When MoWTa [Fmm2, no. 42] (-3% axial strain in the [100] direction) is calculated with EAM (force field), the V/N is 16.2 Å³ per atom.
When TiTa₅C₆ [Cmmm, no. 65] (-0.75% axial strain in the [100] direction) is calculated with PET-MAD-S 1.6 (machine-learned potential), the V/N is 10.9 Å³ per atom.